DFT results

Compound & Case & Functional & Remark & Infrared band strength per cell for out-of-plane polarisation [km/mol] \\
\hline
OH-terminated amorphous SiO$_{2}$ (4.1 OH nm⁻²) & band of the antisymmetric C-H stretch of CH2 bonded to C and Si (mixed with the C-H stretch of CH2 bonded to two C; one mode per cell) at the reacting site before the step O-H* + O-Si(nPr)Cl2* → (O)2Si(nPr)Cl* + HCl (earlier: Si(nPr)Cl3 binds at O-H and loses Cl as HCl), 1.5 nm² surface cell & r2SCAN+rVV10 & not checked against measurements; one small patch, and a learned potential made the glass & 0.0 \\